Computed values

Task: estimate the HSE06 result for a nanosheet of Pb2CaO2Cl2.
Answer: lattice constant a 3.862 Å, lattice constant b 12.81 Å and height between the outermost atoms 3.755 Å

Q: What does r²SCAN give for AlIn3As4 (space group R-3m)?
A: The lattice constant a is 3.948 Å and the lattice constant c is 38.73 Å.

When MgSe (Fm-3m) is measured, a = 5.462 Å (rock salt).
Q: What does HSE06 give for rock-salt MgSe (space group Fm-3m)?
A: The lattice constant a is 5.456 Å.

Q: What does r²SCAN+rVV10 give for gallium substituting for arsenic (GaAs) in Sb2AsS2 (space group C2/m) (10% Ga substitution)?
A: The lattice constant a is 10.93 Å, the lattice constant b is 3.975 Å, the lattice constant c is 12.52 Å, the mean distance from the doped site to its 3 nearest neighbours is 2.561 Å and the change in volume per atom is 0.742 %.

Task: estimate the HSE06 result for a nanosheet of PtSn2S5Se.
Answer: lattice constant a 3.650 Å, lattice constant b 18.84 Å and height between the outermost atoms 2.952 Å

Task: estimate the r²SCAN result for gallium substituting for germanium (GaGe) (site 6 of 8) in SnGe8Si3 (space group P1) (1 out of 16).
Answer: lattice constant a 4.003 Å, lattice constant b 6.979 Å, lattice constant c 10.67 Å, mean distance from the doped site to its 4 nearest neighbours 2.422 Å and change in volume per atom 0.069 %

Task: estimate the r²SCAN result for chlorine substituting for selenium (ClSe) (site 1 of 2) in ScMgSe2 (space group R3m) (1 out of 14).
Answer: lattice constant a 3.772 Å, lattice constant c 19.98 Å, mean distance from the doped site to its 6 nearest neighbours 2.838 Å and change in volume per atom -0.358 %

Q: What does r²SCAN give for C substituting for N (site 3 of 4) in Y3Sc4N7 (space group Immm) (1 in 14)?
A: The lattice constant a is 3.324 Å, the lattice constant b is 4.680 Å, the lattice constant c is 23.32 Å, the mean distance from the doped site to its 6 nearest neighbours is 2.388 Å and the change in volume per atom is 0.781 %.